Simulation summary

thallium(I) oxide (P-3m1) (carriers: holes) was studied in PBEsol, with HSE06's band energies, where its mobility of holes along the most favourable axis, computed using full matrix elements equals 85 cm²/(V s), its in-plane hole mobility (ab plane of a tetragonal, trigonal or hexagonal crystal) equals 85 cm²/(V s), its c-axis hole mobility (tetragonal, trigonal or hexagonal crystal) equals 82 cm²/(V s), its weighted hole mobility μw,h equals 210 cm²/(V s), its hole momentum relaxation time equals 12 fs and its absolute value of the Seebeck coefficient S at p = 10¹⁸ cm⁻³ (p-type, same model) equals 510 μV/K.
Within PBEsol, with HSE06's band energies, WMoS4 (P-6m2) (carriers: holes) is found to have a mobility of holes along the most favourable axis, computed using full matrix elements of 590 cm²/(V s), an in-plane hole mobility (ab plane of a tetragonal, trigonal or hexagonal crystal) of 590 cm²/(V s), a c-axis hole mobility (tetragonal, trigonal or hexagonal crystal) of 280 cm²/(V s), a hole mobility weighted by the density-of-states effective mass to the power 3/2 of 270 cm²/(V s), a hole momentum relaxation time of 190 fs and an absolute value of the Seebeck coefficient S at p = 10¹⁸ cm⁻³ (p-type, same model) of 390 μV/K.
Within PBEsol, with HSE06's band energies, beta-gallium selenide (carriers: holes) is found to have a mobility of holes along the most favourable axis, computed using full matrix elements of 220 cm²/(V s), a basal-plane hole mobility of 43 cm²/(V s), a c-axis hole mobility (tetragonal, trigonal or hexagonal crystal) of 220 cm²/(V s), a hole mobility weighted by the density-of-states effective mass to the power 3/2 of 56 cm²/(V s), a hole momentum relaxation time of 24 fs and an absolute value of the Seebeck coefficient S at p = 10¹⁸ cm⁻³ (p-type, same model) of 400 μV/K.
Within PBEsol, with HSE06's band energies, molybdenum disulfide (P6₃/mmc) (carriers: holes) is found to have a mobility of holes along the most favourable axis, computed using full matrix elements of 550 cm²/(V s), a basal-plane hole mobility of 550 cm²/(V s), a c-axis hole mobility (tetragonal, trigonal or hexagonal crystal) of 250 cm²/(V s), a hole mobility weighted by the density-of-states effective mass to the power 3/2 of 230 cm²/(V s), a hole momentum relaxation time of 170 fs and an absolute value of the Seebeck coefficient S at p = 10¹⁸ cm⁻³ (p-type, same model) of 390 μV/K.